Simulation summary

Task: estimate the PBEsol result for the band of the C-C stretch of CH3 bonded to C (mixed with the N-C stretch of CH3 bonded to N; the highest in wavenumber of 3 such; one mode per cell) at the reacting site after the step O-H* + Hf(NEtMe)4 → O-Hf(NEtMe)3* + HNEtMe on Ge(100)-(2×1) with 0.5 ML OH and 0.5 ML H (one of each on every dimer, OH all on one side of the row) (cell covering 1.3 square nanometres) (remark: not checked against measurements; the product may have lower forms; rough, from few k-points).
Answer: IR intensity per cell summed over both in-plane directions 40 km/mol